First-principles data

Crystal  Symmetry  Case  Method  Remark  Energy of formation [eV/atom]  expt.
CoRu$_2$Sb  Fm$\bar{3}$m, No. 225  -  r2SCAN  -  0.0  -
MoTlBr$_6$  Fm$\bar{3}$m, No. 225  -  WC  -  -0.6  -
Ge$_2$Pb$_9$C$_5$  R3m, No. 160  -  PBEsol  -  1.0  -
SrRuFeP$_2$  I$\bar{4}$m2, No. 119  -  PET-OMat-S (machine-learned potential)  -  -0.8  -
C$_2$N$_2$S$_4$  P2$_1$/c, No. 14  -  optB88-vdW  doubtful: it includes the strain energy of another functional's geometry  0.3  -
Mg$_4$In$_3$Sn  P4/mmm, No. 123  -  MS1  -  -0.2  -
Cs$_2$YScS$_4$  P$\bar{3}$m1, No. 164  -  LDA  doubtful: it includes the strain energy of another functional's geometry  -1.9  -
MnAg9Au2  P4/mmm  -  PET-OMat-S (machine-learned potential)  -  0.0  -
CrZrTaC$_3$  Imm2, No. 44  -  SevenNet-0 (machine-learned potential)  -  -0.4  -
Co$_2$Pt$_3$  C2/m, No. 12  -  PBEsol  -  0.0  -
Mo4Te5S3  Cm  -  optB88-vdW  doubtful: it includes the strain energy of another functional's geometry  -0.5  -
La4InSnGe4  P4/m  -  r2SCAN  -  -0.9  -
Ca$_8$BiSbTe$_4$Br$_2$  C222, No. 21  -  r2SCAN  -  -1.8  -
HgPbSe$_2$  P$\bar{4}$m2, No. 115  -  PBEsol  -  -0.2  -
Ni$_6$InSb  P4/mmm, No. 123  -  LDA  doubtful: it includes the strain energy of another functional's geometry  -0.2  -
ScMnPt$_2$  P4/mmm, No. 123  -  SevenNet-0 (machine-learned potential)  -  -0.8  -
Ti$_3$SbTe$_6$  R$\bar{3}$, No. 148  -  vdW-DF-cx  doubtful: it includes the strain energy of another functional's geometry  -0.5  -
Sr$_2$LuBiO$_6$  C2/m, No. 12  -  PBEsol  -  -2.5  -
NbWIr6  P-3m1  -  PET-OMat-S (machine-learned potential)  -  -0.5  -
W3AgO8  C2/m  -  LDA  doubtful: it includes the strain energy of another functional's geometry  -1.9  -
NaLuRhSb  P$\bar{4}$3m, No. 215  -  mBEEF  doubtful: it includes the strain energy of another functional's geometry  -0.5  -
CrCo$_5$  P4/mmm, No. 123  -  mBEEF  doubtful: it includes the strain energy of another functional's geometry  0.1  -
CrNbF$_6$  P4/mmm, No. 123  ferromagnetic order  mBEEF  -  -3.0  -
Hf3B2N  P-3m1  -  PET-OMat-S (machine-learned potential)  -  -1.0  -
LaAuPb  P6$_3$mc, No. 186  -  LDA  doubtful: it includes the strain energy of another functional's geometry  -0.7  -
TaMo$_4$S$_6$Se$_4$  P3m1, No. 156  -  HSE06  doubtful: it includes the strain energy of another functional's geometry  -0.6  -
Ag$_2$O (silver oxide)  P4$_2$/mnm, No. 136  -  PBEsol  -  0.0  Ag2O (Pn-3m): formation enthalpy -30.6 kJ/mol (298 K)
Hf3ZrCN2  R3m  -  PET-OMAD-S (machine-learned potential)  -  -1.4  -
Mo3Ti2Se7Te3  P3m1  -  HSE06  doubtful: it includes the strain energy of another functional's geometry  -0.6  -
Hf3IrAu2Al3  P-62m  -  HSE06  doubtful: it includes the strain energy of another functional's geometry  -0.8  -
Pb3ZnS4  P-43m  -  HSE06  -  -0.4  -
Co$_3$PdNi$_4$  C2/m, No. 12  -  SevenNet-0 (machine-learned potential)  -  0.1  -